{"formula": "Cl-saturated Si(001)-(2×1) surface", "case": "reaction BH3(g) + Cl* → BH2* + HCl(g) (exchange with a surface group; the two bonds swap partners) at a surface Si atom, calculated in a cell of 2.36 square nanometers", "xc": "RPBE//r2SCAN+rVV10", "remark": "not checked against measurements", "reactant Ead (negative for exothermic adsorption) [eV]": 0.11, "overall reaction energy ΔE (isolated reactants → isolated products) [eV]": 0.62, "ΔE_rxn from separated reactants to products still adsorbed on the surface [eV]": 0.79, "energy change on desorption of the product molecule (adsorbed → gas) [eV]": -0.17}
{"formula": "dissociation of adsorbed CNH2 into CNH* and H* on Si-terminated C54 TiSi2(111)", "xc": "harmonic transition-state theory on RPBE//rev-vdW-DF2", "decadic logarithm of the forward rate coefficient in s⁻¹ at 200 °C": 3.5, "decadic logarithm of the forward rate coefficient in s⁻¹ at 300 °C": 5.1, "decadic logarithm of the forward rate coefficient in s⁻¹ at 400 °C": 6.3}
{"formula": "amorphous oxide with a metal composition of In:Ga:Zn = 1:2:1", "case": "H atom (neighbours Ga at 1.57 Å (which has 4 O); nearest O at 2.29 and 2.64 Å) at an O vacancy holding one H (charge 0; as H on metal; the missing O was bonded to 1 In and 2 Ga; nearest metals In at 1.7 Å, Ga at 1.8 Å, In at 2.7 Å, Ga at 2.8 Å and Ga at 3.3 Å)", "xc": "LAK on r2SCAN geometries", "remark": "not checked against measurements; a learned potential made the glass; it may ionize in a larger cell; this form is never the stable one in HSE06", "isotropic ¹H HFCC [MHz]": 15.5, "principal value of A(¹H) with the smallest magnitude [MHz]": 14.5, "second-strongest principal hyperfine coupling to the hydrogen-1 nucleus [MHz]": 14.7, "¹H A-tensor principal value (largest by absolute value) [MHz]": 17.3}
{"formula": "the gas-phase ion-pair formation e⁻ + PH2Br → PH2⁺ + Br⁻ + e⁻", "xc": "ωB97M-V//ωB97X-D3(BJ)", "remark": "not checked against measurements", "thermochemical onset at 0 K [eV]": 9.16}
{"formula": "Ti2SnC MAX phase", "sg": "P63/mmc", "case": "averaged over orientations, single crystal with fully diffuse surfaces", "xc": "r2SCAN + a Boltzmann size-effect model", "remark": "not checked against measurements; its bulk resistivity comes from a calculation that missed its lab check", "thin-film resistivity at 295 K and 5 nm thickness [μΩ·cm]": 32.7, "thin-film resistivity at 295 K and 10 nm thickness [μΩ·cm]": 24.6, "thin-film resistivity at 295 K and 20 nm thickness [μΩ·cm]": 20.4, "thin-film resistivity at 295 K and 50 nm thickness [μΩ·cm]": 17.9}
{"formula": "fluorinated α-phase Al2O3(0001) with 15.3 F per square nanometre", "case": "reaction Al(OH)* + F* + H2O(g) → Al(OH)2* + HF(g) at a top Al atom (originally bonded to 3 O and 3 F), simulation cell with a 1.37 nm² cross-section parallel to the surface", "xc": "r2SCAN+rVV10", "remark": "not checked against measurements", "energy of reaction for ligand uptake [eV]": 0.32}
{"formula": "InGaZnO4 quenched into the amorphous state at 270 K ps⁻¹", "case": "Ga atom (bonded to 4 O at 1.85 to 1.89 Å), melt-quench model no. 6, without defects", "xc": "LAK on r2SCAN geometries", "remark": "such values missed their lab check; a learned potential made the glass", "gallium-71 quadrupolar coupling C_Q [MHz]": 21.4}
{"formula": "wurtzite AlN with Sc on 41.7% of the cation sites, with the dopants confined to every second basal plane", "case": "stress-free, Al28Sc20N48 cell, uniform polarization reversal through the layered hexagonal structure", "xc": "DFT (r2SCAN)", "remark": "not checked against measurements", "polarization switching barrier [meV per formula unit]": 93.0, "energy of the switched state relative to the initial state, with the dopant sites unchanged [meV per formula unit]": 0.0}
{"formula": "Ge-O bond breaking by H3PO4(aq) in GeO2 modeled as a Ge(OH)3-OGeH3 cluster", "case": "3 additional explicit H₂O, etchant at 1 mol L⁻¹, associative reaction path", "xc": "r2SCAN-D4/SMD//B3LYP-D4", "remark": "this method missed its lab check; the change with temperature is unreliable", "base-10 logarithm of the per-bond Eyring rate in s⁻¹ at 80 °C and an etchant concentration of 1 mol L⁻¹": 6.7, "base-10 logarithm of the per-bond Eyring rate in s⁻¹ at 160 °C and an etchant concentration of 1 mol L⁻¹": 5.6}
{"formula": "CHC(C)O* + O* → CC(C)O* + OH* step on the (321) surface of Mo", "xc": "harmonic transition-state theory on rev-vdW-DF2", "remark": "this method missed its lab check on barriers", "common logarithm of the rate constant of the forward reaction in s⁻¹ per site, at 200 °C and unit coverages": -5.3, "common logarithm of the rate constant of the forward reaction in s⁻¹ per site, at 300 °C and unit coverages": -2.1, "common logarithm of the rate constant of the forward reaction in s⁻¹ per site, at 400 °C and unit coverages": 0.2, "log10 of the reverse rate constant in s⁻¹ at 300 °C, per site at unit coverages": 4.0}
{"formula": "Ge(100)-(2×1), with one OH and one H on each dimer, and every OH on the same side of the row", "case": "band of the O-H stretch of OH bonded to Ge (2 modes per cell) at the reacting site after the step O-H* + MoO2Cl2 → O-MoO2Cl* + HCl, 1.3 nm² cell", "xc": "r2SCAN+rVV10", "remark": "the product may have lower forms", "intensity-weighted mean harmonic frequency [1/cm]": 3767, "anharmonic frequency (Morse estimate) [1/cm]": 3578, "harmonic vibrational frequency upon H-to-D isotopic substitution [1/cm]": 2742}
{"formula": "electron-induced dipolar dissociation (DD) of an isolated BH molecule into B⁺ and H⁻", "xc": "PBE0-D3(BJ)//ωB97X-D3(BJ)", "remark": "not checked against measurements", "thermochemical onset at 0 K [eV]": 11.41}
{"formula": "(110) surface of non-polar orthorhombic (Pbcn) HfO2", "case": "with water at a chemical potential of -1.0 eV from a free molecule's energy at 0 K, lowest termination found", "xc": "r2SCAN+rVV10", "remark": "this method missed its lab check", "surface energy [J/m²]": 0.89}
{"formula": "aqueous [Si(C2H3O2)(OH)3]", "case": "tetrahedral, singlet, ligand bound by 1 carboxyl O; ligand, in any protonation state: acetate", "xc": "ωB97M-V/SMD//B3LYP-D4 with no outer waters", "IAO partial charge of Si [e]": 1.97, "intrinsic atomic orbital charge on the acetate ligand [e]": -0.54, "mean q_IAO per OH ligand [e]": -0.48, "max q_IAO(H) [e]": 0.433}
{"formula": "cubic CaF2", "case": "B in an interstitial position (B_i)", "xc": "r2SCAN with HSE06 band edges", "remark": "a lower state may be missing; a further charge may be stable", "highest stable charge state [e]": 3, "lowest stable net charge [e]": -3}
{"formula": "cyclo[CCHCHCHCH]* + * → cyclo[CCCHCHCH]* + H* on NiAl(110) (Al/Ni-terminated)", "xc": "rev-vdW-DF2", "remark": "not checked against measurements", "reaction energy with each species adsorbed separately [eV]": 0.14}
{"formula": "electron-attachment-induced fragmentation of vapor-phase GeCl3(NC4H8) into GeCl2(NC4H8)⁻ and neutral Cl", "case": "ligand: pyrrolidino", "xc": "ωB97M-V//ωB97X-D3(BJ)", "remark": "not checked against measurements", "thermochemical onset at 0 K [eV]": 0.71}
{"formula": "rutile O2Sn", "case": "Mg in an interstitial position (Mg_i), most stable configuration on the diffusion path", "xc": "DFT (PBEsol)", "remark": "not checked against measurements", "lowest diagonal component of the elastic dipole tensor in its principal axes, for charge state +2 and a Fermi level at the valence band edge (positive if it swells the crystal) [eV]": 3.0, "elastic dipole P_mid (intermediate eigenvalue, positive for outward expansion of the crystal), charge +2, EF = VBM [eV]": 7.5, "elastic dipole tensor, max. principal value (q = +2, EF at VBM, > 0 for expansion) [eV]": 14.6}
{"formula": "the reaction SiH2Cl2* → SiH2Cl* + Cl* on Si-terminated CoSi2(111) precovered with 16.1 Si per nm²", "case": "1.12 nm² cell", "xc": "rev-vdW-DF2", "remark": "not checked against measurements", "reaction energy with each species adsorbed separately [eV]": -0.84}
{"formula": "Ag at the Σ7 (21-30)[0001] symmetric tilt grain boundary in hcp Ru", "case": "one solute atom per 0.61 nm²", "xc": "DFT (r2SCAN)", "remark": "only its sign was checked against measurements; the host has moments that may be an artifact", "effect of solute on work of separation, per solute atom, Rice-Wang (positive = cohesion-enhancing, negative = embrittling), without solute rearrangement to other surface sites [eV]": -0.47, "change in ideal work of separation per area, solute remaining where cleavage leaves it [J/m²]": -0.12}
{"formula": "otherwise clean Al0.25Ga0.75N(10-10) surface", "case": "reaction NH3(g) + CH3* → NH2* + CH4(g) (exchange with a surface group; the molecule's H atom bonds to the surface group's C atom, and the rest of the molecule stays on the surface) at a surface Ga atom, co-adsorbed H on an adjacent N, slab supercell with 1.29 nm² surface area per side", "xc": "RPBE//r2SCAN+rVV10", "remark": "not checked against measurements; a higher saddle may lie on the way; one random arrangement of the alloy; the barrier may be largely the molecule's release from another site; the saddle covers only a later part of the step", "forward reaction barrier from the adsorbed state [eV]": 1.48, "transition-state energy relative to the separated reactants [eV]": 0.48, "Ea,rev (from adsorbed products) [eV]": 0.74}
{"formula": "gas-phase dissociative ionization e⁻ + GaMe2(AsH3) → GaMe(AsH3) + CH3⁺ + 2 e⁻", "xc": "B2GP-PLYP-D3(BJ)//ωB97X-D3(BJ)", "remark": "not checked against measurements", "thermochemical onset at 0 K [eV]": 11.26}
{"formula": "nitrided SiO2 on Si(110)", "case": "O atom (bonded to 2 Si at 1.61 to 1.68 Å with an angle of 148°; 3.4 Å from the defect's centre; 0.5 Å into the amorphous SiO2 from the interface) at a Si dangling bond (backed by three Si, a centre of the Pb family) (charge -1; 0.6 Å into the Si from the interface) in a stack", "xc": "r2SCAN ΔSCF on HSE06 geometries", "remark": "atoms' shifts narrowly missed their lab check; one small model of the interface", "change in the same atom's O 1s binding energy on introducing the defect [eV]": -0.56}
{"formula": "the gas-phase reaction PdCp(allyl) + H2 → Pd(allyl)H + CpH", "xc": "transition-state theory on PBE0-D3(BJ)", "remark": "not checked against measurements; the saddle lies below the separated products; oxidative addition wasn't searched", "log10 of the pseudo-first-order rate coefficient (s⁻¹) at 200 °C under 100 Pa of the co-reactant": -5.3, "log10 of the pseudo-first-order rate coefficient (s⁻¹) at 300 °C under 100 Pa of the co-reactant": -3.7, "log10 of the pseudo-first-order rate coefficient (s⁻¹) at 400 °C under 100 Pa of the co-reactant": -2.5}